DFT results

At the ωB97M-V//ωB97X-D3(BJ) level, the gas-phase dissociation AlCl3(PMe3) → AlCl3 + PMe3 (remark: not checked against measurements) shows a bond dissociation energy at 0 K of 1.53 eV.

At the DFT-r2SCAN level, Sn-alloyed polar Pca2₁ Hf0.5Zr0.5O2 with Sn on 6.25% of cation sites ((001)-oriented film, ε = 0% (biaxial), one Hf15Zr15Sn2O64 special quasirandom structure, monodomain, x1 along the long cell axis, x3 along P referenced to fluorite) (remark: not checked against measurements) shows an elastic constant C11 of 312 GPa, an elastic constant C22 of 391 GPa, an elastic constant C33 of 381 GPa, an elastic constant C23 of 120 GPa, an elastic constant C13 of 77 GPa and an elastic constant C12 of 118 GPa.

At the LAK on r²SCAN geometries level, a Ga atom (bonded to 4 O; 3.65 Å from the defect) at interstitial H (charge -1; as a hydroxyl; nearest metals Zn at 2.4 Å, Zn at 2.5 Å, Ga at 2.5 Å, Zn at 2.8 Å and In at 3.1 Å) in amorphous In-Ga-Zn oxide (In:Ga:Zn = 1:3:2) (remark: such values missed their lab check; a learned potential made the glass; metals trap two of the electrons, and in HSE06 such forms are almost never as stable as charge +1; includes a lasting rearrangement of the glass) shows a quadrupole coupling C_Q of ⁷¹Ga of -16.7 MHz.

According to PBEsol ΔSCF on r²SCAN geometries, H_i in zircon-type ZrSiO4 (charge +1, atom: Zr with 8 O at 2.09 to 2.49 Å, 2.9 Å from the defect) (remark: such values missed their lab check, which had only other elements) has a core-level Zr 3d binding-energy shift (relative to the perfect crystal) of 0.43 eV.

According to DFT-r2SCAN, the (Cu_i + Si_Hf) complex in monoclinic hafnia (charge +1, C1 symmetry, atom: the defect's Si, with 5 O and 1 Cu as neighbours) (remark: the structure may be metastable in r2SCAN) has a single-atom (Einstein) wavenumber (stiffest axis, with all other atoms held) of 588 cm-1, a single-atom (Einstein) wavenumber (middle axis, with all other atoms held) of 505 cm-1 and a single-atom (Einstein) wavenumber (softest axis, with all other atoms held) of 373 cm-1.

At the DFT-r2SCAN level, aluminum interstitial migration in cobalt disilicide in Fm-3m, #225 shows a Bader charge of Al (at the transition state) of 2.14 e, a magnetic moment of Al (at the transition state) of 0.0 μB, a relaxation volume (at the transition state) of 16.9 Å³, a shortest Al-Si distance (at the transition state) of 2.35 Å and a shortest Al-Co distance (at the transition state) of 2.66 Å.

According to r²SCAN + T-matrix and Boltzmann transport, I_C in 4H-silicon carbide (4H structure, h site of the C sublattice, defect charge +3, 1 × 10^20 defects per cm³, scattering by free carriers omitted, mean over directions) (remark: this method missed its lab check on dopants that give free carriers; the defect's scattering is probably a little low) has a lattice thermal conductivity at 200 K of 203 W/(m K), a lattice thermal conductivity at 400 K of 108 W/(m K) and a lattice thermal conductivity at 600 K of 78.3 W/(m K).

At the DFT-HSE06 level, iodine in Immm, #71 (r2SCAN-optimized geometry with lattice parameters a < b < c) (remark: without dispersion, so weakly bound layers or chains may lie too far apart; the lattice has imaginary phonons at 295 K in one or more functionals) shows a ballistic conductance per area (across the (001) plane) of 0.0245 ×10¹⁵ S/m², a ballistic conductance per area (across the (100) plane) of 0.714 ×10¹⁵ S/m², a ballistic conductance per area (across the (010) plane) of 0.298 ×10¹⁵ S/m², a ballistic conductance per area (across the (110) plane) of 0.627 ×10¹⁵ S/m², a ballistic conductance per area (across the (101) plane) of 0.666 ×10¹⁵ S/m² and a ballistic conductance per area (across the (011) plane) of 0.267 ×10¹⁵ S/m².

At the r²SCAN+rVV10 level, the reaction Si2H6(g) → SiH3* + SiH3* (dissociative adsorption; SiH3 goes to the As atom and SiH3 to the Si atom) at the two atoms of one dimer (bare Si and bare As) on otherwise H-terminated Si(001)-(2×1) (slab model with a 2.36 nm² lateral cell) (remark: not checked against measurements) shows an adsorption energy before reaction (negative if bound) of -0.35 eV and a reaction energy (from the separated reactants to the product) of -0.58 eV.

At the LAK on r²SCAN geometries level, an O atom (bonded to 3 In and 1 Ga; 3.09 Å from the defect) at interstitial H (charge -1; as a hydroxyl; nearest metals Ga at 2.6 Å, In at 2.6 Å, Ga at 2.6 Å, In at 2.7 Å and Ga at 3.1 Å) in a-In–Ga–Zn–O with cation ratio In:Ga:Zn = 2:2:1 (remark: such values missed their lab check; a learned potential made the glass; it may ionize in a larger cell; metals trap two of the electrons, and in HSE06 such forms are almost never as stable as charge +1) shows a quadrupole coupling C_Q of ¹⁷O of 2.28 MHz.

At the ωB97M-V//ωB97X-D3(BJ) level, the gas-phase dissociation AlH2(nBu)⁺ → AlH2⁺ + nBu (remark: not checked against measurements) shows a dissociation energy at 0 K of 1.81 eV.

At the ωB97M-V/SMD//B3LYP-D4 with 12 explicit outer waters level, the dissociation of [Pt(OH)5(H2O)]⁻ into [Pt(OH)6]²⁻ and H⁺ in water (remark: this method missed its lab check; the method's mean absolute error on like measurements is 1.6 log units) shows a pKa at 25 °C of 6.9 and a standard Gibbs energy of reaction at 25 °C of 39.2 kJ/mol.

At the LAK with a full core hole on r²SCAN geometries level, an O atom (neighbours Ga at 1.87 Å (which has 5 O), Ga at 1.96 Å (5 O), Ga at 1.97 Å (5 O)) in amorphous Ga2O3 (defect-free quenched configuration #2, spectral broadening 1 eV, measured ZnO peak used as the energy calibration standard) (remark: not checked against measurements; a learned potential made the glass) shows a peak cross-section of the O K-edge absorption (1st of 4 peaks) of 1.37 Mb, a peak cross-section of the O K-edge absorption (2nd of 4 peaks) of 0.73 Mb, a peak cross-section of the O K-edge absorption (3rd of 4 peaks) of 0.74 Mb and a peak cross-section of the O K-edge absorption (4th of 4 peaks) of 0.48 Mb.

At the DD-r²SCAN level, Ge_P in zinc-blende gallium(III) phosphide (ground-state structure at each charge state q) (remark: not checked against measurements) shows a relaxation volume (charge -1, Fermi level at the valence band top) of 5.6 Å³, a relaxation volume (charge -1, Fermi level at the conduction band bottom) of 8.5 Å³, a slope of the formation energy with tensile biaxial strain in the (001) plane (charge -1, Fermi level at the valence band top) of -37 meV/% and a slope of the formation energy with tensile strain under uniaxial stress along [110] (charge -1, Fermi level at the valence band top) of -18 meV/%.

According to HISS, Ga_Hf near the a-HfO2/a-InGaZn4O7 interface (3.8 Å from interface 1 in a-HfO2, coordinated by 7 O) (remark: one site in one model; includes a wider rearrangement of the stack; its depth differs with its charge; the same calculation in HSE06 missed its lab check) has a transition level above valence band of amorphous InGaZn4O7 (+1/-1) of 2.15 eV.

According to DFT-HSE06, the (C_Si + Al_Si) complex in alpha-quartz silicon dioxide (charge 0, spin 1/2, about C1 symmetry, nucleus: Al with 4 O at 1.70 to 1.84 Å, part of the defect, 3.62 Å from the atom with the most spin) (remark: the isotropic part lacks core polarization) has a principal ²⁷Al hyperfine value (smallest in size) of -0.64 MHz, a principal ²⁷Al hyperfine value (middle in size) of 0.67 MHz and a principal ²⁷Al hyperfine value (largest in size) of -0.69 MHz.

According to r²SCAN+rVV10, the reaction Si-O + HBr → Si-Br + H-O of one molecule with one Si-O bond in organosilicate glass (SiCOH) with one methyl group to each Si (modelled as Si22C22O33H66) (at one 1.63 Å bond picked as typical, with the attacked Si bonded to 3 O and 1 C, and the leaving O to 2 Si at an angle of 130° to the bond) (remark: this method missed its lab check on reaction energies; the glass is a bond-switching model) has a free energy of reaction (each gas at 1 bar, 25 °C) of 0.97 eV, a free energy of reaction (each gas at 1 bar, 400 °C) of 1.53 eV and a free energy of reaction (each gas at 1 bar, 900 °C) of 2.23 eV.

At the DFT-r2SCAN level, Al_Zn in IGZO in P2/m, #10 (Ga and Zn ordered in rows, charge +1, atom: O with 2 Ga at 1.91 Å, 1 Zn at 2.02 Å and 1 Al at 2.24 Å, 2.2 Å from the defect) shows a Bader charge of O (ground state) of -1.34 e and a change in the Bader charge of O (from the perfect crystal) of -0.04 e.

At the DFT-PBEsol level, wurtzite Al0.83Sc0.17N doped with O (12.5% of anion sites), charge-compensated by cation vacancies (4.17% of cation sites) (relaxed lattice parameters and positions (zero stress), one Al38Sc8N42O6 SQS, no configurational averaging) (remark: the same calculation in r2SCAN+rVV10 missed its lab check) shows an optical permittivity perpendicular to c of 4.72 and an optical permittivity along c of 4.99.

At the PBEsol on rescaled RPBE geometries level, C_i in cobalt in Fm-3m, #225 (ferromagnetic, lowest-energy site, C coordinated by 6 Co, referenced to CH4 with H2 released) (remark: the same calculation in RPBE missed its lab check on heats of solution) shows a solution energy (without zero-point energy) of 1.53 eV and a solution energy (with zero-point energy from RPBE) of 0.99 eV.

At the r²SCAN+rVV10//rev-vdW-DF2 level, scission of surface-bound CH3NC into surface-bound CH3N and a carbon adatom on the Al termination of RuAl(100) (remark: the same calculation in rev-vdW-DF2 missed its lab check) shows an activation barrier from the adsorbed reactant of 1.34 eV.

According to PBE0-D3(BJ)/SMD//B3LYP-D4, the aqueous oxidation of the Si-H bond of Si(OSiH3)(SiH3)2-H (a cluster model of silicon's native oxide) by HO2⁻ (3 further explicit waters, etchant at 1 mol/L, multistep oxidation) (remark: this method missed its lab check) has a Gibbs energy of the reactant complex relative to the separated reactants (25 °C) of 22.3 kJ/mol, a Gibbs energy of the intermediate relative to the separated reactants (adduct, 25 °C) of 2.6 kJ/mol, a Gibbs energy of the second transition state relative to the separated reactants (H-O forms, Si-H breaks and O-O breaks, 25 °C) of 43.2 kJ/mol and a Gibbs energy of the product complex relative to the separated reactants (25 °C) of -443.5 kJ/mol.

According to r²SCAN-D4//ωB97X-D3(BJ), the reaction PBr2(g) + e⁻ → PBr⁺(g) + Br⁻(g) + e⁻ (remark: not checked against measurements) has a thermochemical threshold energy at 0 K of 8.53 eV.

According to r²SCAN + T-matrix and Boltzmann transport, Bi_Ga in zinc-blende gallium(III) arsenide in F-43m, #216 (charge state 0, 1×10²⁰ defects per cm³) (remark: this method missed its lab check) has a mean phonon-defect scattering rate (0.5 THz) of 0.28 ns⁻¹, a mean phonon-defect scattering rate (1 THz) of 18 ns⁻¹, a mean phonon-defect scattering rate (1.5 THz) of 81 ns⁻¹, a mean phonon-defect scattering rate (2 THz) of 90 ns⁻¹, a mean phonon-defect scattering rate (3 THz) of 53 ns⁻¹ and a mean phonon-defect scattering rate (4 THz) of 13 ns⁻¹.

According to LC-ωPBE-D3(BJ)/SMD//B3LYP-D4, the aqueous cleavage of the Si-Si bond of SiH2-SiH2 in the ring SiH2(SiH2)3 (a cluster model of amorphous silicon) by water (direct pathway with no adduct intermediate, in pure water, 3 extra water molecules treated explicitly) (remark: this method missed its lab check; the change with temperature is unreliable) has a log10 of the Eyring rate per bond in s⁻¹ (80 °C, in pure water) of -3.9 and a log10 of the Eyring rate per bond in s⁻¹ (160 °C, in pure water) of -2.1.

At the r²SCAN-D4//ωB97X-D3(BJ) level, the gas-phase ion-pair formation e⁻ + Rh(NMe2)3 → Rh(NMe2)2⁺ + NMe2⁻ + e⁻ (remark: not checked against measurements; the double hybrid and the other functionals disagree; a ground state's spin is unsure) shows a thermochemical threshold energy at 0 K of 8.63 eV.

At the optB88-vdW//rev-vdW-DF2 level, the reaction AlH3Cl* + Cu* → AlH2Cl* + CuH* on Cu(111) (remark: the same calculation in rev-vdW-DF2 missed its lab check; the saddle is only one stage's, and another may be higher; DFT didn't follow the whole path) shows an activation barrier from the separately adsorbed reactants of 0.29 eV.

At the r²SCAN+rVV10 level, SiH3(NiPr2) adsorbed on fluorinated monoclinic ZrO2(-111), with 18.0 F per nm² (coverage 0.75 per nm², intact) (remark: not checked against measurements; the surface is metastable, as it has a lower form; a bond of the surface opens) shows an adsorption energy (negative if bound) of -0.88 eV.

At the r²SCAN-D4//PBE0-D3(BJ) level, the gas-phase reaction Ge(NEtMe)4 → Ge(NHMe)(NEtMe)3 + C2H4 (remark: not checked against measurements) shows a reaction enthalpy at 298 K of 87.2 kJ/mol.

According to HSE06-D3(BJ)//r²SCAN+rVV10, the reaction Li(CO)* + CO(g) → Li(CO)2* at a top Li atom (originally bonded to 5 F) on LiF (100) (periodic surface cell, 1.18 nm² in area) (remark: not checked against measurements; a state may be metastable) has a reaction energy of the ligand's uptake of 1.56 eV.

According to r²SCAN+rVV10, wurtzite Al0.75Sc0.25N co-doped with Mg on 2.08% of cation sites and O on 2.08% of anion sites (relaxed lattice parameters and positions (zero stress), one Al35Sc12MgN47O SQS, no configurational averaging) (remark: this method missed its lab check) has an electromechanical coupling kt² of 17.1 %.

According to ωB97X-D3(BJ), the gas-phase oxidative addition RhCl(CO)2 + CH4 → RhH(CH3)Cl(CO)2 has a reaction entropy at 298 K and 1 bar of -132.0 J/(mol K) and a zero-point contribution to the reaction enthalpy of 0.2 kJ/mol.